Cu₂MnZrS₄ (space group No. 42) by r²SCAN -> maximum atom-resolved spin moment 4.185 μB
BaMgBiH (space group No. 156), neutral bismuth vacancy (VBi), 32-atom simulation cell by r²SCAN -> maximum atom-resolved spin moment 0.023 μB
Fe2PdNi (space group I4/mmm), (100) surface, 7.2 Å film by HSEsol -> maximum atom-resolved spin moment 3.417 μB
Ni₂Ge₃O₈(110) slab (space group No. 12), 9.8 Å thick film by HSE03 -> maximum atom-resolved spin moment 1.741 μB
Mg₂MnBr₆ (space group No. 162) by DD-RSH-CAM -> maximum atom-resolved spin moment 4.747 μB
Y₁₅PbN₁₆ (space group No. 229) by r²SCAN (remark: doubtful) -> maximum atom-resolved spin moment 0.171 μB
Rb2RhCo2S4 (space group Fmmm) by GGA-PBEsol -> maximum atom-resolved spin moment 1.048 μB
2H delafossite YCuO₂, substitutional rhenium on the yttrium site (ReY), on 1 of 8 sublattice sites by GGA-PBEsol (remark: doubtful) -> maximum atom-resolved spin moment 1.071 μB